First-principles data

Formula	Functional	Shortest N–Mo bond length between adsorbate and surface [angstrom]	C–H bond distance in the adsorbate [angstrom]	C–N bond distance in the adsorbate [angstrom]	N–H bond distance in the adsorbate [angstrom]
CH3NH2 adsorbed on Si-terminated Mo3Si(110)	rev-vdW-DF2	2.31	1.10	1.48	1.02